rock salt hafnium(III) nitride (Fm-3m, #225), [110], [001] shear strain component = +5.4%
functional: HSE06
remark: doubtful
energy relative to the unstrained cell: 13.01 meV/atom

SnS2 (stannic sulfide) (R-3m, #166), under uniaxial strain of +3% in the [1-100] direction
functional: optB88-vdW
energy relative to the unstrained cell: 6.327 meV/atom
uniaxial stress, positive in tension: 2.815 GPa

NaCaLaF6 (P3), -2% biaxial strain in the (0001) plane
functional: vdW-DF3-opt1
energy relative to the unstrained cell: 4.408 meV/atom
mean in-plane stress, positive in tension: -2.688 GPa

wurtzite indium monoantimonide, under uniaxial strain of +0.75% in the [0001] direction
functional: r2SCAN
energy relative to the unstrained cell: 0.492 meV/atom
uniaxial stress, positive in tension: 0.571 GPa

ordered YAl0.5In0.5O3 (Cm, #8), ε_biax = -1% in the (100) plane
functional: r2SCAN
energy relative to the unstrained cell: 2.275 meV/atom
mean in-plane stress, positive in tension: -2.885 GPa

BiSbSTe2 (Cm, #8), under uniaxial strain of -2% in the [010] direction
functional: r2SCAN+D3(BJ)
energy relative to the unstrained cell: 2.563 meV/atom
uniaxial stress, positive in tension: -1.345 GPa

RbLiCdO2 (C2/m, #12), ε_biax = +1% in the (001) plane
functional: MACE-MPA-0 (machine-learned potential)
energy relative to the unstrained cell: 0.967 meV/atom
mean in-plane stress, positive in tension: 0.892 GPa

CdZnSSe (Pmm2), +2.4% biaxial strain in the (001) plane
functional: optB86b-vdW
energy relative to the unstrained cell: 4.595 meV/atom
mean in-plane stress, positive in tension: 1.262 GPa

SnGe7Si4 (P1, #1), under biaxial strain of +1.6% in the (001) plane, other dimensions fixed
functional: r2SCAN
energy relative to the unstrained cell: 6.868 meV/atom
mean in-plane stress, positive in tension: 2.916 GPa

rhombohedral Sb (R-3m), +1% biaxial strain in the (11-20) plane
functional: r2SCAN
energy relative to the unstrained cell: 1.280 meV/atom
mean in-plane stress, positive in tension: 0.638 GPa

2H-tungsten(IV) sulfide, [11-20], [0001] shear strain component = +1.12%
functional: GFN1-xTB (tight binding)
remark: doubtful: it relaxed to a cell whose proportions differ from the given one's by over 8%
energy relative to the unstrained cell: 0.087 meV/atom
shear stress: 0.134 GPa

Sc3BiSeTe5 (Cm), -2% biaxial strain in the (100) plane
functional: rVV10
energy relative to the unstrained cell: 6.383 meV/atom
mean in-plane stress, positive in tension: -1.687 GPa

Ni2Ga2Sn (P-3m1), -4.5% biaxial strain in the (0001) plane
functional: CHGNet 0.3.0 (machine-learned potential)
energy relative to the unstrained cell: 11.25 meV/atom
mean in-plane stress, positive in tension: -0.744 GPa

θ-tantalum(III) nitride, ε_biax = -1.5% in the (10-10) plane
functional: PET-MAD-S 1.6 (machine-learned potential)
energy relative to the unstrained cell: 9.822 meV/atom
mean in-plane stress, positive in tension: -10.31 GPa

ZrS (zirconium monosulfide) (P4/nmm, #129), ε_biax = -1% in the (001) plane
functional: PET-MAD-S 1.6 (machine-learned potential)
remark: doubtful: it relaxed to a cell whose proportions differ from the given one's by over 8%
energy relative to the unstrained cell: 3.557 meV/atom
mean in-plane stress, positive in tension: -3.027 GPa

TeSe2 (C2/m), -1% uniaxial strain along [001]
functional: optPBE-vdW
energy relative to the unstrained cell: 0.320 meV/atom
uniaxial stress, positive in tension: -0.360 GPa